Formula & Case & Functional & Remark & Result \\
\hline
amorphous phase of In-Ga-Zn-O with 4:1:1 cation stoichiometry & In atom (bonded to 5 O; to 6 O without the defect; 2.80 Å from the defect) at an O vacancy holding two H (charge 0; as two H on metals; the missing O was bonded to 3 In and 1 Zn; nearest metals In at 2.2 Å, Zn at 2.2 Å, In at 2.3 Å, In at 2.5 Å and Ga at 3.2 Å) & LAK on r2SCAN geometries & such values missed their lab check, which had only other elements; a learned potential made the glass & ¹¹⁵In NQCC (C_Q) 294 MHz \\
In$_{2}$O$_{3}$ in the amorphous state & In atom (bonded to 6 O at 2.14 to 2.29 Å), no defects, quench #6 & r2SCAN & such values missed their lab check, which had only other elements; a learned potential made the glass & ¹¹⁵In NQCC (C_Q) 125 MHz; EFG asymmetry parameter η 0.66 \\
indium gallium oxide (amorphous, 1 In per 1 Ga) & In atom (bonded to 5 O at 2.05 to 2.37 Å) (the higher in coupling of 2 such), no defects, quench #8 & HSE06 on r2SCAN geometries & such values missed their lab check, which had only other elements; a learned potential made the glass & ¹¹⁵In NQCC (C_Q) 356 MHz \\
amorphous In-Ga oxide (In:Ga = 3:1) & In atom (bonded to 6 O; 3.74 Å from the defect) at interstitial H (charge -1; as H on metal; nearest metals In at 1.8 Å, Ga at 2.1 Å, In at 2.7 Å, In at 2.9 Å and In at 3.3 Å) & LAK on r2SCAN geometries & such values missed their lab check, which had only other elements; a learned potential made the glass; usually not the lowest form at this charge; the sign means little, as η is near 1 & ¹¹⁵In NQCC (C_Q) 113 MHz \\
indium gallium oxide (amorphous, 2 In per 1 Ga) & In atom (bonded to 6 O at 2.10 to 2.49 Å), no defects, quench #7 & HSE06 on r2SCAN geometries & such values missed their lab check, which had only other elements; a learned potential made the glass & ¹¹⁵In NQCC (C_Q) 209 MHz \\
amorphous phase of In-Ga-Zn-O with 10:1:1 cation stoichiometry & In atom (bonded to 5 O at 2.05 to 2.30 Å), no defects, quench #6 & HSE06 on r2SCAN geometries & such values missed their lab check, which had only other elements; a learned potential made the glass & ¹¹⁵In NQCC (C_Q) 354 MHz \\
amorphous In-Zn oxide (In:Zn = 1:2) & In atom (bonded to 6 O; 2.62 Å from the defect) at two interstitial H from a split H2 (charge 0; as one H on metal and a hydroxyl; the metals nearest to either H are Zn at 1.6 Å, Zn at 2.4 Å, Zn at 2.4 Å, Zn at 2.5 Å and In at 2.6 Å) & r2SCAN & such values missed their lab check, which had only other elements; a learned potential made the glass; the sign means little, as η is near 1 & ¹¹⁵In NQCC (C_Q) 116 MHz; EFG asymmetry parameter η 0.95 \\
indium zinc oxide (amorphous, 1 In per 3 Zn) & In atom (bonded to 5 O; to 4 O without the defect; 2.82 Å from the defect) at two interstitial H from a split H2 (charge 0; as one H on metal and a hydroxyl; the metals nearest to either H are Zn at 1.6 Å, Zn at 1.7 Å, Zn at 2.5 Å, Zn at 2.5 Å and In at 2.7 Å) & HSE06 on r2SCAN geometries & such values missed their lab check, which had only other elements; a learned potential made the glass; includes a lasting rearrangement of the glass & ¹¹⁵In NQCC (C_Q) -151 MHz \\
amorphous phase of In-Ga-Zn-O with 1:2:1 cation stoichiometry & In atom (bonded to 6 O; 3.78 Å from the defect) at interstitial H (charge -1; as H on metal; nearest metals Zn at 1.7 Å, Ga at 1.9 Å, Zn at 2.4 Å, Ga at 2.5 Å and In at 3.4 Å) & LAK on r2SCAN geometries & such values missed their lab check, which had only other elements; a learned potential made the glass; usually not the lowest form at this charge; the sign means little, as η is near 1 & ¹¹⁵In NQCC (C_Q) 190 MHz \\
amorphous phase of In-Ga-Zn-O with 2:1:2 cation stoichiometry & In atom (with a share of the trapped electrons; neighbours O at 2.19, 2.20, 2.40 and 2.43 Å; nearest metal Zn at 2.85 Å; 1.94 Å from the defect) at an O vacancy (charge 0; the missing O was bonded to 1 In and 3 Zn; nearest metals Zn at 1.5 Å, In at 1.9 Å, Zn at 2.3 Å, Zn at 2.5 Å and Zn at 3.7 Å) & r2SCAN & such values missed their lab check, which had only other elements; a learned potential made the glass & ¹¹⁵In NQCC (C_Q) -283 MHz; EFG asymmetry parameter η 0.51 \\
amorphous phase of In-Ga-Zn-O with 2:1:1 cation stoichiometry & In atom (neighbours O at 2.04, 2.09, 2.30 and 2.37 Å; H at 1.73 Å; nearest metal In at 3.34 Å; 1.73 Å from the defect) at an O vacancy holding two H (charge 0; as two H on metals; the missing O was bonded to 3 In; nearest metals In at 1.9 Å, In at 2.1 Å, In at 2.3 Å, In at 3.1 Å and Ga at 3.4 Å) & LAK on r2SCAN geometries & such values missed their lab check, which had only other elements; a learned potential made the glass & ¹¹⁵In NQCC (C_Q) -374 MHz; EFG asymmetry parameter η 0.86 \\
indium zinc oxide (amorphous, 1 In per 1 Zn) & In atom (bonded to 4 O; to 5 O without the defect; 2.94 Å from the defect) at interstitial H (charge -1; as H on metal; nearest metals In at 1.8 Å, In at 2.7 Å, Zn at 2.9 Å, In at 2.9 Å and Zn at 3.5 Å) & HSE06 on r2SCAN geometries & such values missed their lab check, which had only other elements; a learned potential made the glass; the structure isn't a minimum in HSE06; usually not the lowest form at this charge & ¹¹⁵In NQCC (C_Q) -205 MHz \\
amorphous In-Ga-Zn oxide (In:Ga:Zn = 4:2:3) & In atom (bonded to 6 O; 3.64 Å from the defect) at an O vacancy holding one H (charge -1; as H on metal; the missing O was bonded to 3 In and 1 Zn; nearest metals In at 2.0 Å, In at 2.0 Å, Zn at 2.3 Å, In at 2.7 Å and Zn at 3.2 Å) & r2SCAN & such values missed their lab check, which had only other elements; a learned potential made the glass; it may ionize in a larger cell; metals trap two of the electrons, and in HSE06 such forms are almost never as stable as charge +1 & ¹¹⁵In NQCC (C_Q) 212 MHz; EFG asymmetry parameter η 0.59 \\
amorphous phase of In-Ga-Zn-O with 3:1:1 cation stoichiometry & In atom (bonded to 6 O at 2.11 to 2.41 Å), no defects, quench #6 & r2SCAN & such values missed their lab check, which had only other elements; a learned potential made the glass & ¹¹⁵In NQCC (C_Q) -95 MHz; EFG asymmetry parameter η 0.76 \\
amorphous In-Zn oxide (In:Zn = 2:1) & In atom (bonded to 5 O; 3.19 Å from the defect) at an O vacancy holding two H (charge +2; as one H on metal and a hydroxyl; the missing O was bonded to 2 In and 2 Zn; nearest metals Zn at 2.2 Å, In at 2.2 Å, Zn at 2.3 Å, In at 2.6 Å and In at 2.9 Å) & HSE06 on r2SCAN geometries & such values missed their lab check, which had only other elements; a learned potential made the glass; includes a lasting rearrangement of the glass & ¹¹⁵In NQCC (C_Q) 238 MHz \\
low-density a-InGaZnO$_{4}$ model with ρ = 5.24 g·cm⁻³ & In atom (bonded to 5 O; 3.74 Å from the defect) at an O vacancy with one H 2.3 Å away (charge +1; as H on metal; the missing O was bonded to 1 In, 1 Ga and 1 Zn; the metals nearest to the vacant site are In at 2.1 Å, Zn at 2.4 Å, Ga at 3.3 Å, In at 3.5 Å and Zn at 3.7 Å) & HSE06 on r2SCAN geometries & such values missed their lab check, which had only other elements; a learned potential made the glass; includes a lasting rearrangement of the glass & ¹¹⁵In NQCC (C_Q) 269 MHz \\
amorphous phase of In-Ga-Zn-O with 2:1:3 cation stoichiometry & In atom (with a share of the trapped electrons; neighbours O at 2.07 and 2.07 Å; nearest metal Zn at 2.67 Å; 3.11 Å from the defect) at interstitial H (charge -1; as a hydroxyl; nearest metals Ga at 2.3 Å, In at 2.7 Å, Zn at 2.7 Å, In at 2.9 Å and In at 3.0 Å) & LAK on r2SCAN geometries & such values missed their lab check, which had only other elements; a learned potential made the glass; the structure isn't a minimum in HSE06; it may ionize in a larger cell; metals trap two of the electrons, and in HSE06 such forms are almost never as stable as charge +1 & ¹¹⁵In NQCC (C_Q) 550 MHz; EFG asymmetry parameter η 0.61 \\
amorphous In-Ga oxide (In:Ga = 1:2) & In atom (bonded to 6 O; 2.51 Å from the defect) at interstitial H (charge -1; as a hydroxyl; nearest metals In at 2.5 Å, In at 2.5 Å, Ga at 2.5 Å, Ga at 2.6 Å and In at 2.6 Å) & HSE06 on r2SCAN geometries & such values missed their lab check, which had only other elements; a learned potential made the glass; metals trap two of the electrons, and in HSE06 such forms are almost never as stable as charge +1 & ¹¹⁵In NQCC (C_Q) 152 MHz \\
amorphous In-Ga oxide (In:Ga = 1:5) & In atom (with a share of the trapped electrons; neighbours O at 2.11, 2.15, 2.17 and 2.32 Å; nearest metal Ga at 2.62 Å; 2.23 Å from the defect) at an O vacancy (charge 0; the missing O was bonded to 2 In and 2 Ga; nearest metals Ga at 1.0 Å, Ga at 2.2 Å, In at 2.2 Å, In at 2.8 Å and Ga at 3.2 Å) & HSE06 on r2SCAN geometries & such values missed their lab check, which had only other elements; a learned potential made the glass & ¹¹⁵In NQCC (C_Q) -268 MHz; EFG asymmetry parameter η 0.76 \\
amorphous In-Ga-Zn oxide (In:Ga:Zn = 3:1:2) & In atom (bonded to 6 O; 3.81 Å from the defect) at interstitial H (charge +1; as a hydroxyl; nearest metals In at 2.5 Å, Ga at 2.5 Å, In at 2.6 Å, In at 2.7 Å and Zn at 2.8 Å) & r2SCAN & such values missed their lab check, which had only other elements; a learned potential made the glass & ¹¹⁵In NQCC (C_Q) 276 MHz; EFG asymmetry parameter η 0.86 \\
amorphous phase of In-Ga-Zn-O with 2:3:1 cation stoichiometry & In atom (bonded to 4 O and 1 H; to 5 O without the defect; 1.90 Å from the defect) at interstitial H (charge -1; as H on metal; nearest metals Ga at 1.6 Å, In at 1.9 Å, Ga at 2.9 Å, In at 3.3 Å and Ga at 3.4 Å) & r2SCAN & such values missed their lab check, which had only other elements; a learned potential made the glass; usually not the lowest form at this charge; includes a lasting rearrangement of the glass & ¹¹⁵In NQCC (C_Q) 328 MHz; EFG asymmetry parameter η 0.12 \\
indium zinc oxide (amorphous, 5 In per 1 Zn) & In atom (bonded to 5 O; to 6 O without the defect; 2.18 Å from the defect) at an O vacancy (charge +2; the missing O was bonded to 1 In and 2 Zn; nearest metals In at 2.2 Å, Zn at 2.3 Å, Zn at 2.5 Å, In at 3.2 Å and In at 3.7 Å) & LAK on r2SCAN geometries & such values missed their lab check, which had only other elements; a learned potential made the glass & ¹¹⁵In NQCC (C_Q) 294 MHz \\
amorphous phase of In-Ga-Zn-O with 1:3:2 cation stoichiometry & In atom (bonded to 6 O; to 5 O without the defect; 2.98 Å from the defect) at interstitial H (charge +1; as a hydroxyl; nearest metals Ga at 2.4 Å, Zn at 2.6 Å, In at 3.0 Å, Ga at 3.1 Å and Zn at 3.3 Å) & LAK on r2SCAN geometries & such values missed their lab check, which had only other elements; a learned potential made the glass & ¹¹⁵In NQCC (C_Q) -315 MHz \\
amorphous phase of In-Ga-Zn-O with 5:1:3 cation stoichiometry & In atom (bonded to 5 O; 3.93 Å from the defect) at an O vacancy holding one H (charge -1; as H on metal; the missing O was bonded to 3 In and 1 Zn; nearest metals In at 2.0 Å, In at 2.0 Å, Zn at 2.3 Å, In at 2.5 Å and In at 3.7 Å) & r2SCAN & such values missed their lab check, which had only other elements; a learned potential made the glass; it may ionize in a larger cell; metals trap two of the electrons, and in HSE06 such forms are almost never as stable as charge +1 & ¹¹⁵In NQCC (C_Q) 255 MHz; EFG asymmetry parameter η 0.46 \\
amorphous phase of In-Ga-Zn-O with 5:1:6 cation stoichiometry & In atom (bonded to 5 O at 2.09 to 2.20 Å), no defects, quench #6 & r2SCAN & such values missed their lab check, which had only other elements; a learned potential made the glass & ¹¹⁵In NQCC (C_Q) -124 MHz; EFG asymmetry parameter η 0.66 \\
amorphous phase of In-Ga-Zn-O with 3:2:1 cation stoichiometry & In atom (bonded to 6 O at 2.06 to 2.41 Å), no defects, quench #8 & r2SCAN & such values missed their lab check, which had only other elements; a learned potential made the glass & ¹¹⁵In NQCC (C_Q) -249 MHz; EFG asymmetry parameter η 0.45 \\
amorphous phase of In-Ga-Zn-O with 1:1:2 cation stoichiometry & In atom (bonded to 5 O; 3.07 Å from the defect) at interstitial H (charge -1; as a hydroxyl; nearest metals Ga at 2.3 Å, Zn at 2.4 Å, In at 3.0 Å, Ga at 3.1 Å and In at 3.1 Å) & r2SCAN & such values missed their lab check, which had only other elements; a learned potential made the glass; it may ionize in a larger cell; metals trap two of the electrons, and in HSE06 such forms are almost never as stable as charge +1 & ¹¹⁵In NQCC (C_Q) -221 MHz; EFG asymmetry parameter η 0.81 \\